DFT results

| crystal | space group | functional | result |
|---|---|---|---|
| Y4FeGa | P-1, triclinic | r2SCAN | largest spin moment within a sphere 2.44 μB |
| Sc8Ni2Al | C2/m | r2SCAN | largest spin moment within a sphere 0.41 μB |
| LiNbO3-type LiOsO3 | R3c | r2SCAN | largest spin moment within a sphere 1.03 μB; mean spin splitting in the top 1 eV of filled states 0.054 eV; mean spin splitting in the bottom 1 eV of empty states 0.060 eV; best other order less best altermagnet 115 meV per magnetic atom |
| VCrFe2 | Cmm2, orthorhombic | r2SCAN | largest spin moment within a sphere 2.51 μB |
| CrRu5Ir6 | Cmmm, orthorhombic | r2SCAN | largest spin moment within a sphere 2.48 μB |
| ScFe6P4 | P-6m2, hexagonal | r2SCAN | largest spin moment within a sphere 2.24 μB |
| Y3Co3Cu | Cmcm, orthorhombic | r2SCAN | largest spin moment within a sphere 1.47 μB; best other order less best altermagnet -104 meV per magnetic atom |
| Mn2NiPtN | P4/mmm | r2SCAN | largest spin moment within a sphere 3.23 μB; best other order less best altermagnet -100 meV per magnetic atom |